Computed values

According to BEEF-vdW, a neutral iron interstitial (Fe_{i}) in Ba3Fe3O14Si2Ta [No. 150] (46-atom cell) (remark: not the ground state) has a cell spin magnetic moment of 32 μB and a maximum local spin moment of 3.917 μB.

According to r2SCAN+rVV10, Cs5CuSb2 [R-3m] has a heat of formation of -0.5 eV atom⁻¹.

At the DFT (r2SCAN) level, tungsten-site iridium (Ir_{W}) in tetragonal tungsten trioxide [No. 130] (1 in 8) (remark: doubtful: the moment doesn't fit the electron count, so bands are partly filled on this k-mesh) shows a calculated energy separation between the highest filled and lowest empty states of 0.000 eV.

According to MVS, iron-site platinum (Pt_{Fe}) in FeGaNbNi [No. 119] (1 in 8) has an average DOS within approximately ±0.4 eV of the Fermi level of 0.728 states/eV per atom.

At the DFT-PBEsol level, a neutral rhodium-site vacancy (V_{Rh}) in Rh3Sn2Y [No. 183] (36-atom cell, from the pure elements) shows a formation enthalpy of 1.5 eV.

At the hybrid DFT (HSE06) level, Ga substituting for In (site 2 of 2) in In2Al5As5Sb2 [Cm] (1 in 6) shows a calculated widest gap in the density of states around E_F of 1.157 eV and a calculated energy separation between the highest filled and lowest empty states of 1.157 eV.

According to MACE-MPA-0 (machine-learned potential), a neutral chlorine-site vacancy (V_{Cl}) (site 3 of 3) in BrCl3CuFe [No. 1] (24-atom cell, from the pure elements) has a formation enthalpy of 1.8 eV.

At the DFT (r2SCAN) level, Al6PdPt9 [No. 8] (middle pair) shows an average DOS within approximately ±0.4 eV of the Fermi level of 0.280 states/eV per atom and a pair interaction energy (negative = attractive) of 0.001 eV.

At the hybrid DFT (HSE06) level, Co2InPbSn2 [No. 65] shows a calculated band gap of 0.0 eV.

According to hybrid DFT (HSE06), tin-site indium (In_{Sn}) (12-fold site) in SbSn3Y2 [No. 141] (1 in 12) (remark: doubtful: it includes the strain energy of another functional's geometry) has a substitution energy E_sub of 0.4 eV.

According to DFT (r2SCAN), HfZrSi4 [P-1] has a cell volume per atom of 16 Å^3/atom.

According to DFT (r2SCAN), Ta substituting for Pt in PtCu3 [Pm-3m] (1 in 8) has an average DOS within approximately ±0.4 eV of the Fermi level of 0.416 states/eV per atom.

At the hybrid DFT (HSE06) level, the (1 0 0) Ga5Mn2Ti surface [No. 139] (7.6 Å film) shows an average DOS within approximately ±0.2 eV of the Fermi level of 0.311 states/eV per atom, a spin polarization near E_F of -8.28 % and a maximum local spin moment of 4.064 μB.

At the hybrid DFT (HSE06) level, a neutral antimony-site vacancy (V_{Sb}) (6-fold site) in a sheet of BiSb2ScSe6 (20-atom cell) shows a calculated widest gap in the density of states around E_F of 1.160 eV and a calculated energy separation between the highest filled and lowest empty states of 0.000 eV.

At the hybrid DFT (HSE06) level, the (1 1 0) Co2NiRh surface [No. 99] (7.2 Å film) (remark: doubtful: it includes the strain energy of another functional's geometry) shows a surface energy of 1.5 J m-2.

According to PET-OMat-S+D3(BJ) (machine-learned potential), GePdZr [No. 62] has a heat of formation of -1.0 eV atom⁻¹.

According to HISS, the (11-20) AlCoLa2O6 surface [No. 148] (8.0 Å film) has a valence band maximum below the vacuum level of 7.6 eV.

At the DFT-PBEsol level, zinc-site gallium (Ga_{Zn}) (site 2 of 2) in ordered Mg0.2Zn0.8Rh [No. 123] (1 in 16) shows a substitution energy E_sub of -1.1 eV.

According to PBEsol+D3(BJ), a neutral H interstitial in MgCd2Se2Te [P3m1] (24-atom cell, from the pure elements) (remark: doubtful: it includes the strain energy of another functional's geometry) has a formation enthalpy of 1.5 eV.

At the DFT-PBEsol level, C4Ta7Zr [No. 156] shows a cell volume per atom of 14 Å^3/atom.

At the DFT (r2SCAN) level, the (1 0 0) NbNiRh surface [No. 38] (9.6 Å film) shows an average DOS within approximately ±0.2 eV of the Fermi level of 0.743 states/eV per atom.

According to DFT (LDA), a 2D sheet of ordered WS1.5Se0.5 [No. 11] (1 layer) (remark: doubtful) has an EA of 4.2 eV.

According to DFT-PBEsol, a neutral aluminum-site vacancy (V_{Al}) (site 3 of 3) in Al5GaNi6 [No. 65] (36-atom cell) has an average DOS within approximately ±0.4 eV of the Fermi level of 0.502 states/eV per atom.

According to r2SCAN+rVV10, Nb substituting for Zr (site 3 of 6) in Zr6O11 [Pmm2] (8.33% Nb) has a cell spin magnetic moment of 1 μB and a maximum local spin moment of 0.539 μB.